HfO2 (polar orthorhombic Pca2₁) doped with Sc on 12.5% of the cation sublattice and charge-balanced by vacancies on 3.12% of O sites, in-plane cell vectors of the polar phase's (111) plane scaled by +2% biaxial strain, own orientation of lowest energy, one special quasi-random Hf28Sc4O62 cell by r²SCAN (remark: not checked against measurements) => energy relative to the polar Pca21 film 0.0 meV per formula unit
vacancy-compensated Lu-doped ZrO2 in the antipolar Pbca structure, 6.25% Lu on cation sites, 1.56% V_O on O sites, in-plane cell vectors of the polar phase's (111) plane scaled by 0% biaxial strain, own orientation of lowest energy, one special quasi-random Zr30Lu2O63 cell by HSE06 on r²SCAN+rVV10 geometries (remark: not checked against measurements) => energy relative to the polar Pca21 film -3.5 meV per formula unit